| formula | case | method | remark | result |
|---|---|---|---|---|
| 4H-SiC(11-20):H | reaction Cl(g) + H* → HCl(g) (abstraction by a radical) at a surface Si atom, 1.07 nm² slab cell | HSE06-D3(BJ)//r2SCAN+rVV10 with a ωB97M-V cluster correction | not checked against measurements; other bonds change too | reaction energy (from the separated reactants to the separated products) -0.45 eV; reaction energy (from the separated reactants to the adsorbed products, before desorption) -0.75 eV; desorption energy of the gaseous product 0.30 eV |
| hydroxylated rutile-phase SnO2(110) bearing 4.7 terminal and 4.7 bridging OH groups per nm² | reaction O-Sn(NMe2)3* + O3 → O-Sn(NMe2)2(NMeCH2-OOOH)* (oxidant's insertion; following O-H* + Sn(NMe2)4 → O-Sn(NMe2)3* + HNMe2; the grafted Sn is bonded to one O and one OH of the surface), 1.29 nm² slab cell | r2SCAN+rVV10 | not checked against measurements; sensitive to the slab's thickness; the starting surface has a lower form | reaction energy (from the separated reactants to the product) -2.76 eV |
| a-Si3N4 (NH2 areal density = 4.3 nm⁻², NH areal density = 4.3 nm⁻²) | etch step (*N)2Si(OH)2 + H2O(g) → (*N)Si(OH)3 + *NH (H2O breaking the Si-N back bond, with a neighbouring group of the surface as the proton's relay; once the site has reacted with 1 H2O), site: Si, initial bonds: O 1.65 Å, O 1.66 Å, N 1.74 Å, N 1.74 Å, bond broken: 1.74 Å, cell area: 1.16 nm² | HSE06-D3(BJ)//r2SCAN+rVV10 | not checked against measurements; its edge-sharing tetrahedra may be unusually reactive; one patch of a glass that a learned potential made; one site of one small amorphous model; the surface is metastable, as it has a lower form | reaction energy (from the separated reactants to the product) -0.94 eV |
| CH3C(CH2)CH3(ads) → CH3C(CH2)CH2(ads) + H(ads) on Al-terminated NiAl(100) | - | RPBE//rev-vdW-DF2 | not checked against measurements | reaction energy (each species adsorbed separately) -0.28 eV |
| the reaction Ti(CH3)Cp2* → TiCp2* + CH3* on Si/Ti-terminated Ti5Si3(0001) | - | r2SCAN+rVV10//rev-vdW-DF2 | this method puts whole depositions too far uphill; run without spin, with rev-vdW-DF2's change with spin added; the program warned about an electronic state; an adsorbate's ring lies on the surface, and has nearly left its metal | reaction energy (each species adsorbed separately) -0.93 eV |
| the reaction Al(CH3CH(CH2)CH3)2F* → Al(CH3CH(CH2)CH3)2* + F* on Al-terminated D023-ZrAl3(110) | - | optB88-vdW//rev-vdW-DF2 | this method puts whole depositions too far uphill | reaction energy (each species adsorbed separately) 0.19 eV |
| reaction Hf(N(CH3)2)2(Cp)* → Hf(N(CH3)2)2* + (Cp)* on Si-terminated HfSi(210) (axes b < c < a) | - | optB88-vdW//rev-vdW-DF2 | this method puts whole depositions too far uphill | reaction energy (each species adsorbed separately) 0.84 eV |
| the reaction CHCHCCHCH2CHC* → CCHCH2CHCCHC* + H* on Pt(111) | - | RPBE//rev-vdW-DF2 | not checked against measurements | reaction energy (each species adsorbed separately) 0.31 eV |